First-principles data

Crystal  Space group  Case  Theory  Result
barium hexafluoronickelate(IV)  R-3m, no. 166  electrons  r2SCAN+U + spin-orbit coupling  Seebeck coefficient at 300 K (doping 1e+18 per cm³) -818 μV/K; Seebeck coefficient at 300 K (doping 1e+19 per cm³) -619 μV/K; Seebeck coefficient at 300 K (doping 1e+20 per cm³) -421 μV/K; Seebeck coefficient at 300 K (doping 1e+21 per cm³) -227 μV/K
Ba$_{2}$LaAg$_{5}$S$_{6}$  C2/m, no. 12  holes  HSE06 + spin-orbit coupling  highest power factor over relaxation time (300 K) 4.1 ×10¹⁰ W/(m K² s); highest power factor over relaxation time (600 K) 10 ×10¹⁰ W/(m K² s); highest power factor over relaxation time (900 K) 18 ×10¹⁰ W/(m K² s)
Hf$_{2}$TiS$_{6}$  C2/m, no. 12  holes  HSE06 + spin-orbit coupling  Seebeck coefficient at 900 K (doping 1e+18 per cm³) 690 μV/K; Seebeck coefficient at 900 K (doping 1e+19 per cm³) 509 μV/K; Seebeck coefficient at 900 K (doping 1e+20 per cm³) 312 μV/K; Seebeck coefficient at 900 K (doping 1e+21 per cm³) 132 μV/K
Zr$_{5}$Al$_{3}$C  P6$_{3}$/mcm, no. 193  -  r2SCAN  plasma energy (a) 2.0 eV; plasma energy (c) 5.3 eV